Computed values

r2SCAN meta-GGA run on m-HfO2, C-Ti pair (C_{O}–Ti_{Hf}), charge +4, at a 3-fold site of O, C1 symmetry, local vibrational mode: the 3rd highest of 3 (remark: its lab check passed, but had no case like this; may lie within the host's longitudinal optical band) finished: isotope shift of the harmonic wavenumber (¹³C in place of ¹²C at the defect's C) = -4.2 cm-1
r2SCAN meta-GGA run on Si, Bi-N pair (Bi_{Si}–N_{i}), charge +1, Cs symmetry, local vibrational mode: the highest of 3 finished: isotope shift of the harmonic wavenumber (¹⁵N in place of ¹⁴N at the defect's N) = -24.9 cm-1
r2SCAN meta-GGA run on 4H-SiC (P63mc), native Si interstitial (Si_{i}), 4H polytype, charge -2, C1 symmetry, local vibrational mode: the 3rd highest of 4 found about its light atoms, in a phonon gap (remark: its lab check passed, but had no case like this; further local modes may be missing) finished: isotope shift of the harmonic wavenumber (³⁰Si in place of ²⁸Si at the defect's Si) = -2.7 cm-1, isotope shift of the harmonic wavenumber (¹³C in place of ¹²C at a C 1.82 Å from the defect's Si) = -9.7 cm-1